1. HfZrO4 (hafnium zirconate) (Pc), Hf-site Y neighboring a vacancy on the O sublattice, polar orthorhombic phase, Hf and Zr in alternate (001) planes, charge 0, spin 1/2, on the O site with 2 Hf and 1 Zr at a mean 2.11 Å, about C1 symmetry, nucleus: O with 1 Hf at 2.00 Å, 1 Zr at 2.12 Å and 1 Y at 2.24 Å, 3.17 Å from the atom with the most spin: HSE06 integrated p spin density inside the atomic PAW sphere 0.008 electrons
2. near-interface Ge dangling-bond defect backed by one Ge and two Si at SiO2 on relaxed Si0.5Ge0.5(001), 0.5 Å into the Si0.5Ge0.5 from interface 2, total charge +1, reaction: Ge-H + H in a bond of the channel → bare Ge + H2: HSE06 (remark: one path at one site in one model; the reactants have a lower arrangement; this method missed its lab check) E_initial w.r.t. isolated dangling bond (q = 0) + H2(g) + hole at the Si0.5Ge0.5 VB edge 0.20 eV
3. InGaZnO4 (P2/m), Zn on Ga's site next to a vacancy of Ga, with its cations ordered, net spin 0 μB at charge -2 and 1 μB at charge -3, in a metastable form at charge -2: HISS (remark: one charge is never the lowest (negative U); may be a broken-symmetry spin state; a lower electronic state was found; the pair isn't bound at some charges; such values missed their lab check) E(q = -2, R_eq of q = -3) − E(q = -2, R_eq of q = -2) 1.19 eV, S_HR in charge state -2, from the geometry of charge state -3 42, ħΩ (charge -2, -2/-3 configuration coordinate) 24 meV, E(q = -3, R_eq of q = -2) − E(q = -3, R_eq of q = -3) 1.46 eV, S_HR in charge state -3, from the geometry of charge state -2 54, ħΩ (charge -3, -2/-3 configuration coordinate) 24 meV
4. the transition state of the gas-phase abstraction TaF5 + GeH3 → TaF4 + GeH3F, doublet path: ωB97X-D3(BJ) magnitude of the imaginary wavenumber 164 cm^-1, r_Ta–Ge (extra reactant–reactant bond) 2.88 angstrom, Mayer bond order (MBO) of the additional Ta–Ge bond linking the reactants 0.45, sum of Hirshfeld atomic charges Σq over the fragment from reactant 1 -0.27 e, α minus β electron population on the first reactant's atoms 0.77
5. AlN(0001) with a 3:4 ratio of adsorbed F to top-layer Al, Hf atom (bonded to 4 N, and to 2 F of the surface) of intact adsorbed Hf(NMe2)4, coverage 1.00 per nm²: r2SCAN ΔSCF on r2SCAN+rVV10 geometries (remark: not checked against measurements; the slab has an unscreened polarization field; partly dissociated, with a bond stretched by over 18%; a bond of the surface opens; less sure for a transition metal in a compound) Hf 4f7/2 CLS (reference: Hf bonded to 4 N in gas-phase TDMAHf) 2.02 eV, ΔBE_initial(Hf 4f7/2) vs. Hf bonded to 4 N in gaseous Hf(NMe2)4 2.89 eV, ΔE_FS, final-state Hf 4f7/2 shift relative to Hf with 4 N neighbors in free Hf[N(CH3)2]4 -0.87 eV
6. acetylacetone (enol) adsorbed on fluorinated rutile GeO2(110), with 5.6 terminal F and 5.6 bridging F per nm², coverage 0.93 per nm², intact: r2SCAN+rVV10 (remark: not checked against measurements; the gap nearly closes, so it's sensitive to the cell and method; depends on the slab's thickness) adsorption energy (negative if bound) -0.61 eV
7. amorphous gallium zinc oxide with an atomic Ga:Zn ratio of 1:2, O atom (neighbours Zn at 1.83 Å (which has 3 O), Zn at 1.90 Å (4 O), Zn at 1.98 Å (4 O); 2.98 Å from the defect) at an O vacancy (charge +2; the missing O was bonded to 4 Zn; nearest metals Zn at 1.9 Å, Zn at 2.1 Å, Zn at 2.4 Å, Zn at 3.0 Å and Zn at 3.3 Å): LAK ΔSCF on r2SCAN geometries (remark: not checked against measurements; a learned potential made the glass; without the cell's charged background, about 0.2 eV higher per unit of positive charge) O 1s binding energy relative to the average for oxygen in the defect-free film -0.75 eV
8. gaseous InMe2(O2CH), name: (formato)dimethylindium: G0W0@ωB97X-D3(BJ)//ωB97X-D3(BJ) IE of occupied level 1, numbered from the top with degenerate levels merged 10.0 eV